At the BEEF-vdW level, TiTa2Ge6 (C222, orthorhombic) (+0.8% uniaxial strain along [001]) shows a calculated energy band gap of 0.00 eV.

According to GGA-PBEsol, Ni2AgSn6 (C2/m) has a calculated energy band gap of 0.00 eV.

According to r²SCAN, YRu4Si6 (I-42m, tetragonal) has a calculated energy band gap of 0.00 eV.

According to HSE, Mg2PbZnS4 (Pm) has a calculated energy band gap of 1.82 eV.

According to WC, Fe3Pt (P2/m, monoclinic) has a calculated energy band gap of 0.00 eV.

According to WC, Hg3PI3 (Pm) has a calculated energy band gap of 0.74 eV.

At the HSE06+D3(BJ) level, TiH4 (C2/c, monoclinic) (at 2 GPa) shows a calculated energy band gap of 0.00 eV.

At the optB88-vdW level, FeSbO4 (I41md, tetragonal) (+2.4% biaxial strain in the (001) plane) shows a calculated energy band gap of 0.20 eV.